Formula, Symmetry, Case, Method, Remark, Result
SiH2Cl2 adsorbed on Ru/Si-terminated CsCl-type RuSi(110) precovered with 16.5 Ru per nm², -, 0.97 nm² surface supercell, rev-vdW-DF2, the program warned about an electronic state; an adsorbed state may be short-lived; it may split as it lands, net Bader charge on the adsorbate 0.04 e; work function change on adsorption -1.12 eV; highest harmonic wavenumber of the adsorbate 2198 cm-1
amorphous In-Ga-Zn oxide (In:Ga:Zn = 1:4:1), -, "In atom (bonded to 5 O; 3.35 Å from the defect) at an O vacancy (charge 0; the missing O was bonded to 2 Ga and 1 Zn; nearest metals Ga at 1.6 Å, Zn at 1.7 Å, Ga at 2.2 Å, Ga at 2.6 Å and In at 3.3 Å)", DFT-r2SCAN, not checked against measurements; a learned potential made the glass; with the core hole its sign may differ, initial-state In 1s binding-energy shift (relative to its element's mean in the defect-free film) 0.27 eV; initial-state In 1s binding-energy shift (relative to the same atom without the defect) 0.09 eV
"Si(111), with one OH on each top Si atom", -, "ordered monolayer of the silanetriol C4H12O3Si (O-H* + R-Si(OH)3 → O-Si(OH)2R* + H2O, R = butyl), 3.13 molecules per square nanometre, with 2 in the computational cell", rev-vdW-DF2, this kind of calculation missed its lab check; such changes were mostly too negative; the silanes aren't cross-linked, "change in work function on coating (the step in the vacuum level, with no band bending) 0.73 eV"
gas-phase protolysis Cu(dmap)2 + (CH3)2NNH2 → Cu(CH3N(CH3)NH)(dmap) + Hdmap, -, "Hdmap: 1-dimethylamino-2-propanol, dmap: 1-dimethylamino-2-propoxide", ωB97X-D3(BJ), -, Cu-N distance (new bond in the first product) 1.91 Å; Cu-N Mayer bond order (new bond in the first product) 1.15; Hirshfeld charge on the Cu in the first product 0.49 e; H-O distance (new bond in the second product) 0.97 Å; H-O Mayer bond order (new bond in the second product) 0.96
anatase TiO2 (I41/amd) with a 1.56% Zr fraction on the Ti sublattice (4.6×10²⁰ cm⁻³), -, "periodic dopants in charge state q = 0, undoped lattice parameters from r2SCAN, w/o SOC", TASK on r2SCAN geometries, the same calculation in HSE06 missed its lab check, theoretical change in the band gap on doping (between the host-like band edges) 0.018 eV
O on N's site with added H near the interface of Al2O3 on GaN(0001), -, "Ga-face GaN(0001)/Al2O3, interface no. 1, 4.1 Å on the GaN side", TASK, one site in one model; a metastable level in HSE06; the passivant doesn't stay bonded at the defect; the same calculation in HSE06 missed its lab check, transition level above valence band of GaN (+1/0) 0.43 eV
copper dialuminide, I4/mcm, "random substitution of aluminum by tin, 9% of Al sites, equivalent to 6.2 per 100 total lattice sites", DFT-PBEsol, -, "root-mean-square displacement of the atoms from their lattice sites 0.08 Å; largest principal strain against the perfect crystal at equal volume (in any cell, uncertain by up to 2 points) 0.9 %"
a 2-atom Sb cluster on monolayer 1T-PtSe2, -, "lowest form found, unreacted with the surface", rev-vdW-DF2, the same calculation in r2SCAN+rVV10 missed its lab check, binding energy per atom against free atoms (positive if bound) 1.94 eV
a-In-W-O (In:W = 14:1) containing an H_i defect, -, "charge state -1, H forms a hydroxyl on an O with three In neighbours (2.19, 2.19, 2.44 Å), nearest other O 2.05 Å from H", DFT-r2SCAN, a learned potential made the glass; this method's wavenumbers just missed their lab check, harmonic O-H stretch wavenumber 3485 cm-1; O-H bond length 0.979 Å; Bader charge of H 0.60 e
Al3InAs4, P-43m, "W substitutional on Al, atomically ordered alloy", r2SCAN with HSE06 band edges, a further charge may be stable; a charge may not be stable, highest stable charge 2 e
H-terminated Si0.5Ge0.5(100)-(2×1) with one H per dimer atom, -, "etch step (*Si)SiH3 + *Ge-H → *Si-*Ge + SiH4(g) (SiH4 leaving, with a neighbour's H; once the site has reacted with 2 H2), before its 2.35 Å bond breaks, the reacting Si has bonded neighbors H at 1.48, 1.49, 1.49 Å and Si at 2.35 Å, simulation cell area 1.22 nm²", HSE06-D3(BJ)//r2SCAN+rVV10, "its k-points omit Γ, so the gap may be too wide; may include the relief of strain in an etched pit; one random arrangement of the alloy", "theoretical gap of the thin slab with its surface states (after the step, with any gaseous product gone) 1.53 eV; highest occupied level of the slab (after the step, with any gaseous product gone, relative to vacuum) -5.24 eV; lowest unoccupied level of the slab (after the step, with any gaseous product gone, relative to vacuum) -3.71 eV"
HZO, Pc, "Au substitutional on Hf, polar orthorhombic phase, Hf and Zr in alternate (001) planes, charge 0, spin 1/2, about C1 symmetry, nucleus: Zr with 7 O at 2.02 to 2.26 Å, 2.13 Å from the atom with the most spin", DFT-HSE06, -, net spin on the atom (in its Voronoi cell) -0.007 electrons; net s spin on the atom (in its PAW sphere) -0.001 electrons; net d spin on the atom (in its PAW sphere) -0.005 electrons
"Br-Ge(100) surface (2×1, 1 Br on each dimer atom)", -, "etch step (*Ge)2(*GeBr)GeBr + HF(g) → (*Ge)2GeBrF + *GeHBr (HF breaking the Ge-Ge dimer bond), 1.28 nm² supercell", transition-state theory on HSE06-D3(BJ)//r2SCAN+rVV10, r2SCAN+rVV10 missed its lab check on barriers, "log10 of the rate of crossing the barrier in s⁻¹ (from the gas at 1 Torr, per free site, 25 °C) -25.1; log10 of the rate of crossing the barrier in s⁻¹ (from the gas at 1 Torr, per free site, 250 °C) -13.1; log10 of the rate of crossing the barrier in s⁻¹ (from the gas at 1 Torr, per free site, 600 °C) -6.6; log10 of the rate constant of crossing the barrier in s⁻¹ (from the adsorbed state, 25 °C) -17.9"
amorphous Ga2O3, -, "reaction Ga-O + H2 → Ga-H + H-O of one molecule with one Ga-O bond, at one 1.87 Å bond picked as typical, with the attacked Ga bonded to 4 O, and the leaving O to 3 Ga at angles of 111° and 121° to the bond, with the molecule beside it, before it reacts", r2SCAN+rVV10, a learned potential made the glass; other bonds change too, distance from the attacked Ga to the leaving O 1.89 Å; distance from the attacked Ga to the molecule's attacking H 2.80 Å; distance from the molecule's attacking H to the transferred H 0.75 Å; distance from the leaving O to the transferred H 2.43 Å
a free-standing (100) film of 6 cation layers cut from antipolar orthorhombic (Pbca) ZrO2, -, "indexed on a 10.1 × 5.3 × 5.1 Å cell, with 2 HF taken up on each face per 27 Å² cell", HSE06 on r2SCAN+rVV10 geometries, not checked against measurements; the bare film is only metastable, "energy change from the bare film (per HF taken up, negative if favorable) -2.145 eV"
"amorphous mixed oxide of indium, gallium and zinc in the atomic proportions 2:1:1", -, "O atom (bonded to 2 In and 1 Ga; 3.22 Å from the defect) at an O vacancy with one H 2.9 Å away (charge -1; as H on metal; the missing O was bonded to 2 In, 1 Ga and 1 Zn; the metals nearest to the vacant site are Ga at 1.6 Å, In at 1.9 Å, Zn at 2.3 Å, In at 2.3 Å and Zn at 3.0 Å)", DFT-r2SCAN, "such values missed their lab check; a learned potential made the glass; it may ionize in a larger cell; metals trap two of the electrons, and in HSE06 such forms are almost never as stable as charge +1", quadrupole coupling C_Q of ¹⁷O 4.90 MHz; field-gradient asymmetry η 0.80